DFT results

Within r2SCAN ΔSCF, N on O's site in wurtzite ZnO in P63mc (charge -1, atom: O with 4 Zn at 1.95 to 2.02 Å, 3.2 Å from the defect) (remark: such values missed their lab check) is found to have a core-level O 1s binding-energy shift (relative to the perfect crystal) of -0.54 eV, an initial-state part of the O 1s shift (relative to the perfect crystal) of -0.52 eV and a final-state (screening) part of the O 1s shift (relative to the perfect crystal) of -0.02 eV.
Germanium substituting for magnesium in MgO (magnesium oxide) (charge 0, atom: O with 5 Mg at 2.02 to 2.13 Å and 1 Ge at 2.23 Å, 2.2 Å from the defect) was studied in HSE06 ΔSCF on r2SCAN geometries (remark: such values missed their lab check), where its core-level O 1s binding-energy shift (relative to the perfect crystal) equals -0.35 eV.
Within PBEsol ΔSCF on r2SCAN geometries, Bi on Hf's site in monoclinic HfO2 in P21/c (charge -1, atom: O with 3 Hf at 2.11 to 2.20 Å and 1 Bi at 2.43 Å, 2.4 Å from the defect) (remark: such values missed their lab check) is found to have a core-level O 1s binding-energy shift (relative to the same site in the perfect crystal) of -0.58 eV and a core-level O 1s binding-energy shift (relative to the mean over O's sites in the perfect crystal) of -0.34 eV.
Within r2SCAN ΔSCF on HSE06 geometries, an O atom (bonded to 1 Al at 1.82 Å, 1 Ga at 1.91 Å and 1 In at 2.25 Å; 0.8 Å into the amorphous Al2O3 from the interface) in a stack of cation-terminated In0.5Ga0.5As(001)/Al2O3 heterostructure (remark: atoms' shifts narrowly missed their lab check; one small model of the interface; the alloy is an ordered stand-in) is found to have a core-level O 1s binding-energy shift (relative to the mean line inside the amorphous Al2O3) of -0.48 eV.
An O atom (bonded to 4 Al at 1.75 to 2.28 Å; 2.1 Å from the defect's centre; 5.5 Å into the amorphous Al2O3 from the interface) at an O vacancy (charge +2; 4.4 Å into the amorphous Al2O3 from the interface) in a stack of non-crystalline Al2O3 layer over a non-crystalline SiO2 underlayer was studied in r2SCAN ΔSCF on HSE06 geometries (remark: atoms' shifts narrowly missed their lab check; one small model of the interface; includes a wider rearrangement of the stack; not converged with the cell's size), where its core-level O 1s binding-energy shift (relative to the mean line inside the amorphous Al2O3 without the defect) equals 0.89 eV.
Within r2SCAN ΔSCF on HSE06 geometries, an O atom (bonded to 2 Si at 1.63 to 1.64 Å with an angle of 125°; 3.1 Å from the defect's centre; 2.6 Å into the amorphous SiO2 from the interface at the Si face (0001) of 4H-SiC) at a Si dangling bond (backed by three C) with added F (charge 0; 0.1 Å into the 4H-SiC from the interface at the Si face (0001) of 4H-SiC) in a stack of SiO2 on the polar faces of 4H-SiC (model 2) (remark: atoms' shifts narrowly missed their lab check; one small model of the interface) is found to have a core-level O 1s binding-energy shift (relative to the mean line inside the amorphous SiO2 without the defect) of -0.62 eV.
Within HSE06 ΔSCF on r2SCAN geometries, the oxygen-silicon pair (O_i–Si_Zr) in baddeleyite (O2Zr) (charge -2, on the O site with 3 Zr at 2.05 to 2.16 Å, atom: O with 3 Zr at 2.05 to 2.34 Å and 4 O at 2.44 to 2.65 Å, part of the defect) (remark: such values missed their lab check) is found to have a core-level O 1s binding-energy shift (relative to the mean over O's sites in the perfect crystal) of -1.22 eV.
Within PBEsol ΔSCF on r2SCAN geometries, an oxygen vacancy defect in c-In2O3 (charge +2, atom: O with 4 In at 2.13 to 2.33 Å, 2.6 Å from the defect) (remark: such values missed their lab check) is found to have a core-level O 1s binding-energy shift (relative to the perfect crystal) of 1.07 eV.
An O atom (of a hydroxyl; neighbours Ga at 1.87 Å (which has 4 O), Ga at 2.22 Å (4 O), In at 2.36 Å (6 O); H at 0.987 Å; 0.99 Å from the defect) at interstitial H (charge -1; as a hydroxyl; nearest metals Ga at 2.4 Å, Ga at 2.5 Å, In at 2.7 Å, In at 2.7 Å and Ga at 2.7 Å) in amorphous In-Ga oxide (In:Ga = 1:1) was studied in r2SCAN ΔSCF (remark: a learned potential made the glass; metals trap two of the electrons, and in HSE06 such forms are almost never as stable as charge +1; includes a lasting rearrangement of the glass; without the cell's charged background, about 0.2 eV higher per unit of positive charge), where its core-level O 1s binding-energy shift (relative to its element's mean in the defect-free film) equals 1.60 eV.
Within r2SCAN ΔSCF, an O atom (neighbours Zn at 2.03 Å (which has 5 O), In at 2.11 Å (5 O), In at 2.19 Å (6 O), Zn at 2.21 Å (5 O)) in a-InGaZnO4 (cooling rate 3 K/ps) (pristine, quenched model 5) (remark: not checked against measurements; a learned potential made the glass) is found to have a core-level O 1s binding-energy shift (relative to its element's mean in the defect-free film) of -0.82 eV.
An O atom (bonded to 2 Si at 1.62 Å with an angle of 135°; 2.0 Å from the defect's centre; 3.0 Å into the amorphous SiO2 from the interface) at a Si dangling bond (backed by three O) with added F (charge 0; 3.9 Å into the amorphous SiO2 from the interface) in a stack of SiO2 film on the Si(001) substrate in model 3 was studied in PBEsol ΔSCF on HSE06 geometries (remark: atoms' shifts narrowly missed their lab check; one small model of the interface), where its core-level O 1s binding-energy shift (relative to the mean line inside the amorphous SiO2 without the defect) equals 0.08 eV, its initial-state part of the O 1s shift (relative to the mean line inside the amorphous SiO2 without the defect) equals 0.13 eV and its final-state (screening) part of the O 1s shift (relative to the mean line inside the amorphous SiO2 without the defect) equals -0.05 eV.
Within r2SCAN ΔSCF, an O atom (neighbours In at 2.09 Å (which has 5 O), In at 2.11 Å (5 O), In at 2.19 Å (6 O); H at 2.28 Å; 2.28 Å from the defect) at an O vacancy holding two H (charge 0; as two H on metals; the missing O was bonded to 1 In, 1 Ga and 1 Zn; nearest metals Zn at 1.5 Å, Ga at 2.0 Å, In at 2.2 Å, Ga at 2.8 Å and Zn at 3.7 Å) in amorphous InGaZnO_x (In/Ga/Zn molar ratio 2/1/1) (remark: not checked against measurements; a learned potential made the glass) is found to have a core-level O 1s binding-energy shift (relative to its element's mean in the defect-free film) of -0.50 eV.
An O atom (bonded to 1 Si at 1.64 Å and 1 Zr at 1.96 Å with an angle of 128°; 2.0 Å into the amorphous SiO2 from the SiO2/ZrO2 interface nearest the channel's upper face) in a stack of ZrO2/SiO2 on Si(001) was studied in HSE06 ΔSCF (remark: atoms' shifts narrowly missed their lab check; one small model of the interface), where its core-level O 1s binding-energy shift (relative to the mean line inside the amorphous SiO2 on the channel's upper face) equals -0.78 eV.
Within PBEsol ΔSCF on r2SCAN+rVV10 geometries, an O atom (bonded to Ru; one of 2 alike) of intact adsorbed RuO4 on dimerized Si(100) (2×1) with a monolayer of Cl, one on each dimer atom (coverage 0.85 × 10¹⁴ cm⁻²) (remark: not checked against measurements; at best metastable, as a reacted form is lower; a bond of the surface opens; less sure, as electrons probably drifted into a level that the hole pulls down) is found to have a core-level O 1s binding-energy shift (relative to O bonded to Ru in gaseous RuO4) of -2.87 eV.
An O atom (bonded to 1 Al at 1.84 Å and 3 Hf at 2.07 to 2.46 Å; 0.5 Å into the amorphous HfO2 from the interface) in a stack of non-crystalline HfO2 layer over a non-crystalline Al2O3 underlayer was studied in HSE06 ΔSCF (remark: atoms' shifts narrowly missed their lab check; one small model of the interface), where its core-level O 1s binding-energy shift (relative to the mean line inside the amorphous HfO2) equals 0.61 eV.
An O atom (neighbours Zn at 1.92 Å (which has 4 O), Zn at 1.99 Å (4 O), Zn at 2.13 Å (5 O), In at 2.18 Å (6 O)) in amorphous InGaZnO_x (In/Ga/Zn molar ratio 5/1/6) (pristine, quenched model 2) was studied in HSE06 ΔSCF on r2SCAN geometries (remark: not checked against measurements; a learned potential made the glass), where its core-level O 1s binding-energy shift (relative to its element's mean in the defect-free film) equals 0.08 eV.